Simulation summary

gas-phase dissociative ionization e⁻ + MoOCl(OiPr) → MoOCl⁺ + OiPr + 2 e⁻ by r2SCAN-D4//ωB97X-D3(BJ) (remark: not checked against measurements) → 0 K thermochemical limit for the reaction 12.50 eV
the gas-phase dissociative ionization e⁻ + BEt → B + C2H5⁺ + 2 e⁻ by B2GP-PLYP-D3(BJ)//ωB97X-D3(BJ) (remark: not checked against measurements) → 0 K thermochemical limit for the reaction 11.73 eV
gas-phase dissociative electron attachment e⁻ + AlMe2(NiPr2) → AlMe(NiPr2)⁻ + CH3 by PBE0-D3(BJ)//ωB97X-D3(BJ) (remark: not checked against measurements) → 0 K thermochemical limit for the reaction 2.53 eV
gas-phase negative ion formation via e⁻ + MoO₂Cl₂ → MoO₂Cl + Cl⁻ by r2SCAN-D4//ωB97X-D3(BJ) (remark: not checked against measurements) → 0 K thermochemical limit for the reaction 0.81 eV
gas-phase dissociative electron attachment e⁻ + MoCpBr2 → MoCpBr + Br⁻ by PBE0-D3(BJ)//ωB97X-D3(BJ) (remark: not checked against measurements) → 0 K thermochemical limit for the reaction 0.14 eV
gas-phase dissociative electron attachment e⁻ + BCl2(OtBu) → BCl(OtBu)⁻ (as loosely held pieces) + Cl by r2SCAN-D4//ωB97X-D3(BJ) (remark: not checked against measurements) → 0 K thermochemical limit for the reaction 3.99 eV
gas-phase dissociative ionization e⁻ + Si(nPr)(OMe)2 → Si(nPr)(OMe) + OCH3⁺ (rearranged) + 2 e⁻ by ωB97M-V//ωB97X-D3(BJ) (remark: not checked against measurements) → 0 K thermochemical limit for the reaction 10.36 eV
TeCl⁻ formation from gaseous Te(CF₃)Cl by electron-induced dipolar dissociation with loss of CF₃⁺ by r2SCAN-D4//ωB97X-D3(BJ) (remark: not checked against measurements) → 0 K thermochemical limit for the reaction 8.81 eV
gas-phase dissociative ionization e⁻ + IrCp(CO)2 → IrCp(CO) + CO⁺ + 2 e⁻ by r2SCAN-D4//ωB97X-D3(BJ) (remark: not checked against measurements; a ground state's spin is unsure) → 0 K thermochemical limit for the reaction 16.96 eV
gas-phase negative ion formation via e⁻ + VO(OH)₃ → V(OH)₃ + O⁻ by PBE0-D3(BJ)//ωB97X-D3(BJ) (remark: not checked against measurements) → 0 K thermochemical limit for the reaction 4.44 eV
gas-phase dissociative ionization e⁻ + TaPhF4 → TaPhF3 + F⁺ + 2 e⁻ by ωB97M-V//ωB97X-D3(BJ) (remark: not checked against measurements) → 0 K thermochemical limit for the reaction 23.54 eV
the gas-phase dissociative ionization e⁻ + SnCl3(OiPr) → SnCl3 + OiPr⁺ (rearranged) + 2 e⁻ by ωB97M-V//ωB97X-D3(BJ) (remark: not checked against measurements) → 0 K thermochemical limit for the reaction 8.71 eV